r²SCAN, with faces that a learned potential relaxed and DFT didn't predicts that orthorhombic BiErO3 [Pnma] has a formation energy of a 5 nm particle, from slabs that a learned potential relaxed and DFT didn't of -2.436 eV per atom.

r²SCAN, with faces that a learned potential relaxed and DFT didn't gives tetragonal Ca2IrMnSi2 [P4/nmm] a formation energy of a 5 nm particle, from slabs that a learned potential relaxed and DFT didn't of -0.519 eV per atom.

r²SCAN, with faces that a learned potential relaxed and DFT didn't predicts that trigonal Cu2KP2Y [P-3m1] (face: (0 0 1)) has a formation energy of a 5 nm particle, from slabs that a learned potential relaxed and DFT didn't of -0.724 eV per atom.

r²SCAN, with faces that a learned potential relaxed and DFT didn't predicts that Ti3GaC2 [P63/mmc] has a formation energy of a 5 nm particle, from slabs that a learned potential relaxed and DFT didn't of -0.644 eV per atom.

r²SCAN, with faces that a learned potential relaxed and DFT didn't predicts that rhombohedral BaF4Hg [R-3m] has a formation energy of a 5 nm particle, from slabs that a learned potential relaxed and DFT didn't of -2.808 eV per atom.

r²SCAN, with faces that a learned potential relaxed and DFT didn't predicts that LaGa2 [P6/mmm] has a formation energy of a 5 nm particle, from slabs that a learned potential relaxed and DFT didn't of -0.586 eV per atom.

r²SCAN, with faces that a learned potential relaxed and DFT didn't predicts that trigonal Al2Si2Tb [P-3m1] has a formation energy of a 5 nm particle, from slabs that a learned potential relaxed and DFT didn't of -0.249 eV per atom.

r²SCAN, with faces that a learned potential relaxed and DFT didn't gives tetragonal Co2IPr2Si2 [P-4m2] a formation energy of a 5 nm particle, from slabs that a learned potential relaxed and DFT didn't of -0.710 eV per atom.